DFT results

Compound & Theory & Remark & Formation energy relative to Ru(s), CH4(g) and H2(g) [eV] \\
\hline
Ru(10-11) with adsorbed Ru(C2H5) & optB88-vdW//rev-vdW-DF2 & the same calculation in rev-vdW-DF2 missed its lab check & 1.20 \\